Computed values

At the CCSD(T)//ωB97X-D3(BJ) level, gaseous CHF2CF2CH2F (name: 1,1,2,2,3-pentafluoropropane) (remark: not checked against measurements; not a one-electron transition, so may not be a spectrum's first strong band; the ion is at best metastable) shows a vertical detachment energy (VDE) of the anion as a loosely bound fragment complex of 5.09 eV.

At the LDA level, a periodic (001) heterostructure of rutile-structured TiO$_2$ and SnO$_2$ (3 and 1 cation planes in turn, stress-free, space group Imma, the ideal rutile cell's axes a ≤ b, single domain at 0 K and fixed strain) (remark: the same calculation in r2SCAN+rVV10 missed its lab check; undoped rutile TiO2 comes out much too soft) shows a lowest principal static dielectric constant of 38.6, an intermediate principal component of the diagonalized static dielectric tensor of 148 and a highest principal value of the static permittivity tensor of 218.

At the r2SCAN level, the polar Pca2₁ phase of Hf$_{0.5}$Zr$_{0.5}$O$_2$ with 3.12 cat.% Y and 3.12 cat.% Ta (stress-free, one quasi-random Hf15Zr15YTaO64 cell, uniform polarization reversal with the polar and spacer layers swapping roles) (remark: not checked against measurements) shows an energy of the switched state relative to the initial state, with the dopant sites unchanged of -0.1 meV per formula unit and a switched charge density along c divided by two (P$_s$) of 51.4 μC/cm2.

According to HSE06 ΔSCF on r2SCAN geometries, an O atom (neighbours Zn at 2.02 Å (which has 4 O), In at 2.20 Å (6 O), In at 2.23 Å (5 O), In at 2.31 Å (6 O); 2.59 Å from the defect) at an O vacancy holding one H (charge -1; as H on metal; the missing O was bonded to 2 In and 2 Zn; nearest metals In at 2.0 Å, Zn at 2.0 Å, In at 2.5 Å, Zn at 2.8 Å and Ga at 3.6 Å) in amorphous InGaZnO4 (remark: not checked against measurements; a learned potential made the glass; it may ionize in a larger cell; metals trap two of the electrons, and in HSE06 such forms are almost never as stable as charge +1; without the cell's charged background, about 0.2 eV higher per unit of positive charge) has a ΔBE(O 1s) relative to the O mean in the defect-free film of -0.23 eV.

According to r2SCAN+rVV10//rev-vdW-DF2, the reaction RhCl3* + Si* → RhCl2* + SiCl* on Rh(111) (remark: the same calculation in rev-vdW-DF2 missed its lab check; the barrier may be too low, as DFT didn't follow the whole path; the slab's lower magnetic state isn't used) has an E$_a$ relative to separately adsorbed reactants of 0.26 eV.

At the RPBE on rescaled r2SCAN geometries level, a free-standing (110) slab, 3.04 nm thick, of nickel monoaluminide (space group Pm$\bar{3}$m) (15 atomic layers, with 8.6 N atoms/nm² adsorbed in an ordered layer on the top face, 300 K, current along [1-10]) (remark: not checked against measurements) shows a Sharvin conductance per unit width of 23.5 G₀/nm, a Sharvin conductance per unit cross section G$_{Sh}$/A of 0.590 ×10¹⁵ S/m², a ballistic conductance per unit area normalised by its bulk value of 0.592, a conductivity ratio σ/σ$_{bulk}$ assuming equal, constant relaxation times of 0.421 and a ballistic conductance normalized to the clean-film value in the same crystallographic direction of 0.667.

According to ωB97M-V//ωB97X-D3(BJ), gaseous InMe(OH)2 (name: dihydroxo(methyl)indium) has an oxygen 2p content of the orbital vacated by vertical electron removal of 95 % and a root-mean-square (RMS) radius of the orbital from which the electron is removed in vertical ionization of 1.9 Å.

At the rev-vdW-DF2 level, Ti(CH3CH(CH3)O)3(CH3C(CH3)O) adsorbed on Si-terminated C54-TiSi2(111) shows a length of the longest C-O bond within the adsorbed species of 1.47 Å.

At the PBEsol level, monoclinic (P21/c) Hf0.5Zr0.5O2 with Pb on 3.12% of the cation sites and compensating vacancies on 1.56% of the O sites (stress-free, one quasi-random Zr16Hf15PbO63 cell) shows a mean static dielectric constant at fixed strain of 20.1, a minimum principal value of the static relative permittivity tensor at fixed strain of 16.6, an intermediate principal static dielectric constant at constant strain of 21.2 and a largest principal static ε$_r$ at constant strain of 22.5.

At the harmonic transition-state theory on RPBE//rev-vdW-DF2 level, the reaction Ti(NH2)F4* + H* → Ti(NH2)F3* + HF* on N/Ti-terminated TiN(100) (remark: a reactant or product has no intact minimum) shows a log₁₀(k$_1$/s⁻¹), forward step, per site with θ = 1 for each adsorbed reactant, T = 200 °C of -3.1, a log₁₀(k$_1$/s⁻¹), forward step, per site with θ = 1 for each adsorbed reactant, T = 300 °C of -0.2 and a log₁₀(k$_1$/s⁻¹), forward step, per site with θ = 1 for each adsorbed reactant, T = 400 °C of 1.8.

According to r2SCAN+rVV10, a ferroelectric o-phase (Pca21) Hf$_{0.5}$Zr$_{0.5}$O$_2$ (111) layer between two grounded Ru (0001) contacts (6 cation planes thick, ordered alloy, hcp Ru strained to fit the film, abrupt single-domain model, polarization counted from cubic fluorite, polarized from bottom to top, with one O vacancy just under cation plane 3 from the bottom (by its place in the cubic fluorite), on a site that is fourfold in the bulk, one per 45 Å², neutral cell) (remark: not checked against measurements) has a VFE (uncorrected, relative to O$_2$ at 0 K) of 6.60 eV, a ΔN$_e$ (Bader, defect to bottom electrode's own atoms) of 0.03 and a net electrons gained by the top electrode's host atoms from the defect (QTAIM) of 0.03.

At the r2SCAN+rVV10 level, the band of the torsion of OH bonded to Si (mixed with the rock of CH3 bonded to N; the higher in wavenumber of 2 such; one mode per cell) at the reacting site after the step O-H* + SiMe3(NMe2) → O-SiMe2(NMe2)* + CH4 on amorphous SiO2 with 4.1 OH per nm² (1.5 nm² cell) (remark: such values missed their lab check in r2SCAN+rVV10; one small patch, and a learned potential made the glass; noisy force constants; the product may have lower forms) shows a ν̃_harm of 1083 cm⁻¹ and a harmonic band position after H → D exchange of 770 cm⁻¹.

At the LAK ΔSCF on r2SCAN geometries level, a Zn atom (neighbours O at 1.90, 2.00, 2.03 and 2.07 Å; nearest metal In at 2.90 Å) in amorphous In-Zn-O with In:Zn = 1:1 (defect-free, quenched sample 4) (remark: not checked against measurements; a learned potential made the glass) shows a ΔBE(Zn 2p) relative to the Zn mean in the defect-free film of 0.19 eV.

At the ωB97X-D3(BJ) level, gaseous CH3Br (name: bromomethane) shows a carbon–hydrogen distance (centre to ligand) of 1.086 Å, a R_C–Br of 1.932 Å, a bromine–carbon–hydrogen angle of 108 degrees and an angle subtended at C by two H atoms of 111 degrees.

According to ωB97M-V/SMD//B3LYP-D4 with no outer waters and a literature proton hydration energy, the aqueous equilibrium [Hf(OH)4(H2O)2] + H2NSO3⁻ + H⁺ ⇌ [Hf(H2NSO3)(OH)3(H2O)2] + H2O (ligand, in any protonation state: sulfamate) (remark: not checked against measurements, and ωB97M-V/SMD's mean absolute error on binding constants is 8.1 log units) has a log10 equilibrium constant (25 °C) of 4.7 and a standard Gibbs free energy of reaction at 25 °C of -26.7 kJ mol⁻¹.

At the scalar-relativistic MP2 level, a free pair of neutral niobium and iridium atoms (lowest electronic state found, relative to the separate atoms) (remark: not checked against measurements; lacks spin-orbit coupling, which matters here) shows a V(r = 1.1 Å) of 135.5 eV, a V(r = 1.2 Å) of 79.36 eV, a V(r = 1.3 Å) of 44.99 eV and a V(r = 1.4 Å) of 23.47 eV.

At the r2SCAN-D4//PBE0-D3(BJ) level, the gas-phase reaction SbF3 + NH3 → SbF2(NH2) + HF (remark: not checked against measurements; the saddle lies below the separated products; the barrier from the reactants' complex may be much higher) shows an enthalpy of activation at 298 K (one step, relative to separated reactants) of 22.0 kJ mol⁻¹.

According to rev-vdW-DF2, one Ca atom on free-standing monolayer 1H-TaS2 with two S vacancies, one in each face and as close as they can be (where it lands) (remark: the same calculation in r2SCAN+rVV10 missed its lab check) has an absolute out-of-plane displacement from the sheet mid-plane of 2.73 Å.

According to ωB97M-V//ωB97X-D3(BJ), gaseous Ru(PF3)3 (name: tris(trifluorophosphine)ruthenium) (remark: a ground state's spin is unsure) has an energy change of the cation on relaxation from the neutral geometry of -1.24 eV and a negative-ion energy change on relaxing from the neutral's geometry of -0.67 eV.

According to PBEsol on HSE06 geometries, the model's only O atom bonded to two Al, one Ga and one Zn in the amorphous Al2O3 in a stack of amorphous Al$_2$O$_3$/amorphous InGaZnO$_4$ heterostructure (remark: atoms' shifts narrowly missed their lab check; one small model of the interface; the band offset between the layers probably has the wrong sign) has an initial-state O 1s core-level shift relative to the mean line inside amorphous InGaZnO$_4$ of 0.00 eV.

According to HSE06, A15 SnMo$_3$ (r2SCAN structure) has a ballistic conductance per unit area across the (001) plane of 0.761 ×10¹⁵ S/m², a ballistic conductance per unit area across the (110) plane of 0.749 ×10¹⁵ S/m² and a ballistic conductance per unit area across the (111) plane of 0.754 ×10¹⁵ S/m².

At the transition-state theory on r2SCAN+rVV10 level, the reaction [C5H4N]* + Ru(EtCp)2 → EtCp* + [C5H4N]Ru(EtCp)* (Ru(EtCp)2 = bis(ethylcyclopentadienyl)ruthenium) at a full inhibitor layer of pyridine (bound by pyridine → C5H4N* + ½ H2; 4.6 per nm²) on pristine Mo(110) (1.54 nm² cell, gas at 10 Pa) (remark: not checked against measurements; from a constrained structure, not a true saddle; with estimated vibrations) shows a log10 of the forward prefactor in s⁻¹ at 250 °C, with the adsorbed state as the initial state of 12.9 and a log10[k(250 °C)/s⁻¹] for the adsorbed precursor state reacting of -45.1.

At the LAK on r2SCAN geometries level, an O atom (neighbours Ga at 1.85 Å (which has 4 O), Zn at 1.96 Å (3 O), Zn at 2.09 Å (5 O), Zn at 2.13 Å (4 O); 3.35 Å from the defect) at an O vacancy (charge +1; the missing O was bonded to 4 Zn; nearest metals Zn at 1.8 Å, Zn at 1.9 Å, Zn at 2.0 Å, Zn at 2.4 Å and Zn at 3.1 Å) in amorphous Ga-Zn oxide (Ga:Zn = 1:5) (remark: not checked against measurements; a learned potential made the glass; this form is never the stable one in HSE06) shows an A$_{iso}$(¹⁷O) of -44.3 MHz, a smallest-magnitude ¹⁷O A-tensor principal component of -35.5 MHz, an intermediate-magnitude principal component of the oxygen-17 hyperfine interaction of -35.6 MHz and a principal ¹⁷O hyperfine coupling constant of largest magnitude of -61.9 MHz.

According to r2SCAN+rVV10, the reaction Al-N + NH3 → Al-NH2 + H-N of one molecule with one Al-N bond in AlN with an amorphous structure (lowest found in a search over such bonds) (remark: barely checked against measurements; a learned potential made the glass; probably about 0.2 eV too low, to judge by coupled cluster on molecules; the search is unsure in glasses with a metal; the molecule may have easier ways to react; the attacked bond doesn't fully break) has an E$_{TS}$ (vs. free gas + empty glass) of 0.01 eV.

At the rev-vdW-DF2 level, the elementary reaction *Al(Me-amd)(C$_2$H$_5$)$_2$ → *Al(Me-amd)(C$_2$H$_5$) + *C$_2$H$_5$ on RhAl(110) (Al/Rh termination) (Me-amd: N,N'-dimethylacetamidinate) shows an Al–C distance in the transition state, breaking bond of 2.81 Å, a magnitude of the TS imaginary frequency with the slab atoms held fixed of 89 cm⁻¹, a Q$_{ads}$^TS (Bader, net) of 0.17 e and a zero-point vibrational energy correction to the forward reaction barrier of 0.02 eV.

According to r2SCAN+rVV10//rev-vdW-DF2, the reaction Ru(dmpd)* → Ru(CH3C(CH)CHC(CH2)CH3)* + H* on Ru(10-15) (dmpd: 2,4-dimethylpentadienyl) (remark: this method puts whole depositions too far uphill) has a ΔE of reaction with adsorbates at infinite separation of -0.61 eV.

According to PBE0-D3(BJ)//ωB97X-D3(BJ), the gas-phase dissociative electron attachment e⁻ + OsMe2 → OsMe + CH3⁻ (remark: not checked against measurements) has a thermodynamic threshold energy at 0 K of 2.81 eV.

At the ωB97M(2)//PBE0-D3(BJ) level, the gas-phase reaction SiF2(OH)2 → SiF(OH)2 + F shows a bond dissociation enthalpy (BDE) at 298 K of 679.6 kJ mol⁻¹.

At the HSE06 on r2SCAN geometries level, a Zn atom (bonded to 4 O at 1.89 to 2.03 Å) in amorphous In-Ga-Zn oxide (In:Ga:Zn = 1:1:2) (defect-free, quenched sample 2) (remark: such values missed their lab check; a learned potential made the glass) shows an electric quadrupole interaction constant C_Q(⁶⁷Zn) of -23.3 MHz.

At the one-shot HSE06 on r2SCAN+rVV10 orbitals and geometries level, a free-standing (010) slab of antipolar orthorhombic (Pbca) HfO$_2$ with 4 cation layers (indexed on a 10.0 × 5.2 × 5.0 Å cell, bare) (remark: this method missed its lab check; it may have no barrier to the lower form; only metastable; the k-mesh can miss a band edge) shows an ionisation energy I from bulk E$_v$ (mean of top and bottom faces) of 9.98 eV.

At the B2GP-PLYP-D3(BJ)//ωB97X-D3(BJ) level, dissociative ionization of gaseous GeCl$_2$(NH$_2$)$_2$ into GeCl(NH$_2$)$_2$ + Cl⁺ + 2 e⁻ by electron impact (remark: not checked against measurements) shows a thermodynamic threshold energy at 0 K of 16.98 eV.

According to rev-vdW-DF2//r2SCAN+rVV10, the reaction ethanedithiol → C2H5S2* + H* (by S-H scission; ethanedithiol = 1,2-ethanedithiol) on amorphous Al$_2$O$_3$ surface with an OH density of 7.2 nm⁻² (1.11 nm² cell) (remark: r2SCAN+rVV10 missed its lab check on barriers; one patch of a glass that a learned potential made; the slab has a lower form) has a transition-state energy relative to the adsorbed state of 0.67 eV and a transition-state energy relative to the separated reactants of -0.32 eV.